First-principles data

DFT (LDA) run on TiMoS4 (Cm, monoclinic) finished: DOS within ~0.2 eV of EF = 0.573 states/eV per atom
SCAN run on SnGe (P3m1, trigonal) (remark: doubtful) finished: DOS within ~0.2 eV of EF = 0.126 states/eV per atom
RPBE run on FeCuZnAl (P4mm, tetragonal), at 8 GPa finished: DOS within ~0.2 eV of EF = 0.427 states/eV per atom, average Fermi velocity = 4.366 10⁵ m/s, spin polarisation in the vicinity of the Fermi level = -20.07 %, largest atomic spin magnetic moment = 2.126 μB
DFT (LDA) run on Ti3Ge3S2O2 (C2) finished: DOS within ~0.2 eV of EF = 0.607 states/eV per atom
DFT-PBEsol run on LiCo2GaO4 (C2/m, monoclinic), at 8 GPa (remark: doubtful) finished: DOS within ~0.2 eV of EF = 0.150 states/eV per atom
DFT-PBE run on Co2NiSn2S2 (C2/m), +1% uniaxial strain along [001] finished: DOS within ~0.2 eV of EF = 0.864 states/eV per atom, E_strain = 0.617 meV per atom, stress along the uniaxial loading direction (positive for tension) = 1.169 GPa
DFT-PBE run on Cr2Fe2C (P4/mmm), +1% uniaxial strain along [001] (remark: doubtful: the average over energy may be far from the value at the Fermi level itself, and can even change the other way) finished: DOS within ~0.2 eV of EF = 0.901 states/eV per atom
DFT-PBEsol run on RuCo2Cu (Cm), +3% biaxial strain in the (100) plane, other dimensions held finished: DOS within ~0.2 eV of EF = 1.309 states/eV per atom, average Fermi velocity = 2.187 10⁵ m/s, spin polarisation in the vicinity of the Fermi level = -34.43 %, largest atomic spin magnetic moment = 1.735 μB